DFT results

BaGeTeO6 (P-6c2)
functional: r2SCAN
mean electron mass: 0.52 electron masses